trigonal KRhSe2 (10-10) surface (#164), t_film = 13.2 Å
functional: DFT (PBEsol)
calculated direct band gap: 0.454 eV

monoclinic BaAgVTe3 (010) surface (#11), t_film = 8.5 Å
functional: MS1
remark: doubtful: it includes the strain energy of another functional's geometry
surface energy per unit area: 0.40 J/m^2

monoclinic Ti2WCu4Al (100) surface (#11), t_film = 11.6 Å
functional: r2SCAN meta-GGA
work function: 3.34 eV

monoclinic ZnBi2O4 (010) surface (#12), t_film = 3.4 Å
functional: HSE06 hybrid DFT
calculated band-gap energy: 3.32 eV